Formula & Space group & experimental value & Functional & Result \\
\hline
SnNbF$_{6}$ & Cmce, orthorhombic & - & r2SCAN+rVV10 & density 5.07 g/cm³; energy above competing phases -3 meV/atom; cohesive energy 4.95 eV/atom \\
La$_{2}$Pa$_{2}$O$_{7}$ & Fd-3m, cubic & - & DFT (r2SCAN) & density 8.24 g/cm³; energy above competing phases -8 meV/atom; cohesive energy 7.50 eV/atom \\
ordered In$_{0.5}$Al$_{0.5}$Se & I4/mcm, tetragonal & - & r2SCAN+rVV10 & density 4.96 g/cm³; cohesive energy 3.78 eV/atom; states at Fermi level 0.053 per eV per atom \\
TaOI$_{2}$Cl & C2/m, monoclinic & - & r2SCAN+rVV10 & density 5.60 g/cm³; energy above competing phases 9 meV/atom; cohesive energy 4.61 eV/atom \\
MgSbTe & P4/mmm, tetragonal & - & r2SCAN+rVV10 & density 4.94 g/cm³; energy above competing phases 250 meV/atom; cohesive energy 2.81 eV/atom; states at Fermi level 0.11 per eV per atom \\
FeCo$_{3}$BeB & C2, monoclinic & - & DFT (r2SCAN) & density 7.65 g/cm³; energy above competing phases 71 meV/atom; cohesive energy 4.99 eV/atom; states at Fermi level 0.47 per eV per atom \\
TeSeO$_{4}$ & P2$_{1}$, monoclinic & TeSeO4 (Cc): density = 4.927 g/cm³ (X-ray diffraction) & r2SCAN+rVV10 & density 5.17 g/cm³; energy above competing phases 18 meV/atom; cohesive energy 3.70 eV/atom \\
Be$_{3}$WO$_{6}$ & R3, rhombohedral & - & DFT (r2SCAN) & density 5.62 g/cm³; energy above competing phases 188 meV/atom; cohesive energy 6.14 eV/atom \\